{"compound": "vanadium(V) oxide (V₂O₅)", "space_group": "Pnma, no. 62", "method": "r²SCAN", "shear modulus G [GPa]": 30, "elastic modulus (E) [GPa]": 71}
{"compound": "Hf6C5O", "space_group": "C2/m", "method": "r²SCAN", "shear modulus G [GPa]": 191, "elastic modulus (E) [GPa]": 454}
{"compound": "PdAu19Tl9PbAs4P16", "space_group": "Pm", "method": "r²SCAN", "shear modulus G [GPa]": 24, "elastic modulus (E) [GPa]": 66}
{"compound": "Ca4Sn3Te7", "space_group": "I4/mmm", "method": "r2SCAN+rVV10", "shear modulus G [GPa]": 28, "elastic modulus (E) [GPa]": 69}
{"compound": "LiCaMgInTe₄", "space_group": "I4̄, no. 82", "method": "r2SCAN+rVV10", "shear modulus G [GPa]": 7, "elastic modulus (E) [GPa]": 20}
{"compound": "Ti7V8SiO28", "space_group": "P1", "method": "r2SCAN+U", "shear modulus G [GPa]": 52, "elastic modulus (E) [GPa]": 139}
{"compound": "W2B2C", "space_group": "P63/mmc", "method": "r²SCAN", "shear modulus G [GPa]": 286, "elastic modulus (E) [GPa]": 677}
{"compound": "BaSrSiO₄", "space_group": "P2₁2₁2₁, no. 19", "method": "r²SCAN", "shear modulus G [GPa]": 50, "elastic modulus (E) [GPa]": 125}
{"compound": "Th4TiN5", "space_group": "Pmmn", "method": "r²SCAN", "shear modulus G [GPa]": 99, "elastic modulus (E) [GPa]": 253}
{"compound": "potassium bismuth oxide K₃BiO₃", "space_group": "I4̄3m, no. 217", "method": "r²SCAN", "shear modulus G [GPa]": 16, "elastic modulus (E) [GPa]": 40}
{"compound": "BaFeSi₄O₁₀", "space_group": "P4/ncc, no. 130", "method": "r2SCAN+U", "shear modulus G [GPa]": 29, "elastic modulus (E) [GPa]": 77}
{"compound": "YPtAsO₆", "space_group": "P3̄1c, no. 163", "method": "r²SCAN", "shear modulus G [GPa]": 81, "elastic modulus (E) [GPa]": 211}
{"compound": "rutile ZnF2", "space_group": "P42/mnm", "method": "r2SCAN+rVV10", "shear modulus G [GPa]": 33, "elastic modulus (E) [GPa]": 91, "experiment": "shear modulus = 39.37 GPa (rutile, 296 K, Hill average from single-crystal elastic constants, ultrasonic pulse)"}
{"compound": "YbNiInGa intermetallic", "space_group": "Pnma, no. 62", "method": "r²SCAN", "shear modulus G [GPa]": 36, "elastic modulus (E) [GPa]": 93}
{"compound": "ordered Hg₁.₅Cd₀.₅In₁.₅Ga₁.₅Sn₂P₇", "space_group": "C2, no. 5", "method": "r2SCAN+rVV10", "shear modulus G [GPa]": 37, "elastic modulus (E) [GPa]": 94}
{"compound": "gadolinium actinium uranium oxide GdAcUO₆", "space_group": "P2₁/m, no. 11", "method": "r²SCAN", "shear modulus G [GPa]": 60, "elastic modulus (E) [GPa]": 159}
{"compound": "scandium zirconium nitride Sc₃ZrN", "space_group": "P6₃/mmc, no. 194", "method": "r²SCAN", "shear modulus G [GPa]": 51, "elastic modulus (E) [GPa]": 129}
{"compound": "Sc₃CSe₂", "space_group": "P3̄m1, no. 164", "method": "r²SCAN", "shear modulus G [GPa]": 72, "elastic modulus (E) [GPa]": 176}
{"compound": "BeHPO₄·H₂O", "space_group": "P1, no. 1", "method": "r2SCAN+rVV10", "shear modulus G [GPa]": 21, "elastic modulus (E) [GPa]": 50}
{"compound": "strontium zirconium nitride SrZr₄N₅", "space_group": "C2/m, no. 12", "method": "r²SCAN", "shear modulus G [GPa]": 141, "elastic modulus (E) [GPa]": 344}
{"compound": "La₄Si₄O₁₃", "space_group": "P2₁, no. 4", "method": "r²SCAN", "shear modulus G [GPa]": 47, "elastic modulus (E) [GPa]": 123}
{"compound": "Ba₅Ru₂O₉Cl₂", "space_group": "P6₃/mmc, no. 194", "method": "r2SCAN+rVV10", "shear modulus G [GPa]": 24, "elastic modulus (E) [GPa]": 64}
{"compound": "copper aluminum fluoride CuAlF₆", "space_group": "R3̄, no. 148", "method": "r2SCAN+rVV10", "shear modulus G [GPa]": 61, "elastic modulus (E) [GPa]": 139}
{"compound": "SrPtZn intermetallic", "space_group": "Pnma, no. 62", "method": "r²SCAN", "shear modulus G [GPa]": 30, "elastic modulus (E) [GPa]": 79}